Computed values

| formula | space group | case | method | remark | result |
|---|---|---|---|---|---|
| Si–O scission in SiF3-OH by H2PO4⁻(aq) | - | 3 additional explicit water molecules, 1 M etchant, associative mechanism | r2SCAN-D4/SMD//B3LYP-D4 | this method missed its lab check; the change with temperature is unreliable | log10(k_Eyring/s⁻¹) per bond at 80 °C with 1 mol/L etchant 6.8; log10(k_Eyring/s⁻¹) per bond at 160 °C with 1 mol/L etchant 7.7 |
| orthorhombic (Pca2_1) ZrO2(001) ferroelectric capacitor with Ti-terminated TiN(111) electrodes at zero bias | - | 8 cation planes thick, rock-salt TiN strained to fit the film, abrupt single-domain model, polarization counted from cubic fluorite, with 1 O added for each outermost cation at its top interface, polarized toward the top interface | PBEsol on r2SCAN+rVV10 geometries | the same calculation in HSE06 missed its lab check | electron barrier height for polarization directed away from the interface 0.81 eV; n-type Schottky barrier with polarisation pointing towards the interface 1.01 eV; p-type SBH (polarization away from the interface) 3.08 eV; hole barrier height for polarization directed toward the interface 2.88 eV |
| adsorbed AlCl3 on Ni(111) | - | - | RPBE//rev-vdW-DF2 | the same calculation in rev-vdW-DF2 missed its lab check; some starts fell apart, so it may be short-lived | binding energy to the surface (negative if bound) -0.68 eV; formation energy w.r.t. Al(s) + HCl(g) + H2(g) -3.57 eV |
| cubic Y2O3 | Ia-3 | Ge on Y's site next to Ge on Y's site, charge +2, on the Y site with 6 O at 2.25 to 2.33 Å, atom: O with 1 Ge at 1.82 Å and 3 Y at 2.44 to 2.58 Å, 1.8 Å from the defect | DFT-r2SCAN | - | ground-state Bader charge of O -1.39 e; defect-induced change in the Bader charge on oxygen 0.08 e |
| amorphous InGaZnO4 | - | metal atom (of those within 4 Å) whose 1s level changes most at an O vacancy (charge +2) | LAK on r2SCAN geometries | such values missed their lab check, which had only other elements; a learned potential made the glass; some sites include a lasting rearrangement of the glass | ¹¹⁵In NMR quadrupolar coupling magnitude abs(C_Q), averaged over 24 In sites 250 MHz; unsigned quadrupolar coupling C_Q of the ¹¹⁵In nucleus, lowest value among 24 sites where the species is In 139 MHz; largest absolute ¹¹⁵In quadrupole coupling constant C_Q among 24 sites where the atom is In 389 MHz; ¹¹⁵In NQCC (C_Q) magnitude scatter (1σ, N = 24 In sites) 81 MHz; average magnitude of C_Q = e²qQ/h for ¹¹⁵In over the 9 sites with In–O coordination number 4 284 MHz; average magnitude of C_Q = e²qQ/h for ¹¹⁵In over the 15 sites with In–O coordination number 5 230 MHz |
| (111)Si/SiO2 structure | - | O atom (bonded to 2 Si at 1.62 to 1.64 Å with an angle of 153°; 1.9 Å from the defect's centre; 1.0 Å into the amorphous SiO2 from the interface) at a Si vacancy (charge -1; spin moment 1 μB; 0.9 Å into the Si from the interface) in a stack | HSE06 ΔSCF | atoms' shifts narrowly missed their lab check; one small model of the interface; the mean of any spin-split line; the carrier is trapped on other atoms nearby | ΔE_B(O 1s) referenced to the average line position inside the a-SiO2 layer without the defect -1.20 eV |
| α-cristobalite SiO2(101) with 4.9 single silanols per nm² | - | F atom (bonded to P; one of 5 alike) of intact adsorbed PF5, coverage 0.61 per nm² | PBEsol ΔSCF on r2SCAN+rVV10 geometries | not checked against measurements; at best metastable, as a reacted form is lower | F 1s chemical shift referenced to gas-phase PF5, mean of 5 F bonded to P -1.77 eV |
| (Mg, Ti)-codoped w-AlN with Mg on 8.33% and Ti on 8.33% of cation sites | - | (0001) film, in-plane biaxial strain +1%, a single quasi-random Al40Mg4Ti4N48 configuration, best (lowest) unconstrained path found for reversing P in 48 f.u. | r2SCAN+rVV10 | not checked against measurements | switching barrier E_b 76.5 meV per formula unit |